hafnia (HfO2) (space group Pca21), fluorine–titanium complex (FO–TiHf), charge +2, spin 1/2, on the O site with 3 Hf at a mean 2.10 Å, about C1 symmetry, nucleus: Hf with 7 O at 2.02 to 2.33 Å, 2.33 Å from the atom with the most spin by PBEsol on HSE06 geometries (remark: the electron may be partly the host's own) -> net spin on the atom (in its Voronoi cell) -0.003 electrons
3C-SiC (space group F-43m), P on Si's site next to a vacancy of C, 3C polytype, charge 0, spin 1/2, about Cs symmetry, nucleus: P with 3 C at 1.86 Å, part of the defect, 3.19 Å from the atom with the most spin by DD-PBE0 on HSE06 geometries -> net spin on the atom (in its Voronoi cell) 0.013 electrons